Calculated properties

indium zinc oxide (amorphous, 5 In per 1 Zn), In atom (neighbours O at 2.02, 2.05, 2.11, 2.22 and 2.23 Å; nearest metal In at 3.26 Å; 2.85 Å from the defect) at interstitial H (charge +1; as a hydroxyl; nearest metals In at 2.6 Å, In at 2.8 Å, In at 2.9 Å, In at 2.9 Å and In at 3.1 Å) by r2SCAN (remark: such values missed their lab check, which had only other elements; a learned potential made the glass) -> ¹¹⁵In quadrupole coupling C_Q (eQV_zz/h) 259 MHz, quadrupole asymmetry parameter η 0.66